Calculated properties

| Compound | Space group | Functional | Electron work function [eV] |
|---|---|---|---|
| hexagonal AuGeK(0001) slab | P6_3/mmc, No. 194 | PBE | 1.6 |